| Compound | System | Theory | Remark | Reaction energy with each species adsorbed separately [eV] |
|---|---|---|---|---|
| elementary step (CH₃)₃CNH₂* → (CH₃)₃CNH* + H* on the Al-terminated (110) surface of Al₃Ta at a preadsorbed Al coverage of 17.2 nm⁻² | periodic surface cell of 1.4 square nanometres | r2SCAN+rVV10//rev-vdW-DF2 | not checked against measurements | -0.61 |
| NH₂* + O* → NH* + OH* on Al-terminated Ni₂Al₃(101̄1) | - | optB88-vdW//rev-vdW-DF2 | not checked against measurements | 0.73 |
| CH₃CHC(ads) → CH₂CHC(ads) + H(ads) on Si-terminated Mo₅Si₃(110) | - | r2SCAN+rVV10//rev-vdW-DF2 | not checked against measurements | -0.06 |
| reaction ZrCp2Cl2* + AlI3* → ZrCp2Cl* + AlClI3* on Al-terminated D023-ZrAl3(110) | - | RPBE//rev-vdW-DF2 | this method puts whole depositions too far uphill | 0.63 |